DFT results

low-density a-InGaZnO₄ (ρ = 4.75 g/cm³), O atom (bonded to 2 In and 2 Zn; 3.22 Å from the defect) at an O vacancy holding one H (charge +1; as H on metal; the missing O was bonded to 2 In and 1 Zn; nearest metals In at 1.7 Å, In at 2.4 Å, Ga at 3.1 Å, Zn at 3.3 Å and In at 3.6 Å) by HSE06 on r2SCAN geometries (remark: such values missed their lab check; a learned potential made the glass) => quadrupole coupling C_Q of ¹⁷O 2.90 MHz